- Pd2AsTe3 in P-3m1: LDA (remark: doubtful: it includes the strain energy of another functional's geometry) E_form -0.28 eV atom⁻¹
- Ag2 Sr1 in P6/mmm, #191: PET-OMat-S (machine-learned potential) elastic constant C44 18.04 GPa, polycrystalline Poisson's ratio ν (Hill average) 0.314, polycrystalline longitudinal elastic wave velocity vl 3.047 km/s, transverse wave speed cT in a polycrystalline solid 1.587 km/s, Debye temperature (elastic) 175.4 K
- In1 Ir1 Rh6 in P4/mmm, #123, +3% axial strain in the [001] direction: r²SCAN+SOC density of states N(E) averaged over approximately EF ± 0.2 eV 0.883 states/eV per atom, E_strain 9.827 meV/atom, applied uniaxial stress (σ > 0 for tension) 7.163 GPa
- F3 O3 S1 Tl3 in R3, #146: r²SCAN mean atomic volume 22.3 Å³/atom
- Ti6Tl2O in Fm-3m: PBEsol E_form -0.69 eV atom⁻¹
- Co5Pb in Cmmm, no spin: PBEsol lattice parameter a 3.619 angstrom, unit-cell parameter b 10.90 angstrom, c 3.603 angstrom, D_calc 11.73 g/cm³, mean nearest-neighbour (NN) spacing 2.420 angstrom
- tetragonal zirconium oxide, shear strain of +1.5% between the [100] and [001] directions: r²SCAN theoretical minimum direct energy gap 4.683 eV; vs measured: ZrO2 (tetragonal, P42/nmc): smallest direct gap = 5.87 eV (film, nanostructure, 5 nm layers in Al2O3 nanolaminate, Al2O3 absorption subtracted, optical transmission and reflection)
- Cu1 In1 Se3 Sn1 Te1 in P1, #1, -2.4% axial strain in the [010] direction: HSE06 theoretical minimum direct energy gap 1.212 eV, E_strain 1.514 meV/atom, applied uniaxial stress (σ > 0 for tension) -0.720 GPa
- Al1 B6 Sb7 in R3, #146: r²SCANh theoretical minimum direct energy gap 2.400 eV
- Cu1 N2 O8 Sr2 in C2/m, #12: MACE-MPA-0 (machine-learned potential) (remark: without LO-TO splitting) highest optical phonon frequency at Γ 953 cm-1
- Nb2Mo5 in R-3m: PET-OMat-S (machine-learned potential) lowest Γ-point phonon frequency excluding acoustic modes (imaginary reported as negative) 165.9 cm-1
- hexagonal GST-147, shear strain of +2.25% between the [112̄0] and [11̄00] directions: B1WC (remark: doubtful) theoretical bandgap 0.72 eV; vs measured: GeSb4Te7 (amorphous): optical gap = 0.5 eV (film, optical transmission)